Computed values

crystal & space group & system & functional & result \\
\hline
NaTe & Pbam & - & DFT-PBEsol & unit-cell edge length a 4.803 Å; cell length b 10.43 Å; c lattice constant 4.415 Å; density 4.521 g cm⁻³; average nearest-neighbor distance 3.073 Å; mean interatomic distance between sodium and its 11 nearest neighbouring atoms 3.367 Å \\
TiNi$_2$Cu & P4/mmm & neutral Ni on the Cu site, 32-atom simulation cell, with respect to the elemental phases & DFT-r2SCAN & E$_{form}$ 0.0 eV \\
MgInBi & F$\bar{4}$3m & neutral In self-interstitial, 24-atom simulation cell & DFT-r2SCAN & largest displacement of a host atom 3.505 Å \\
Bi$_4$Sb$_2$Se$_4$Te$_5$ & Cm & - & r2SCAN+D3(BJ) & heat of formation -0.3 eV atom⁻¹ \\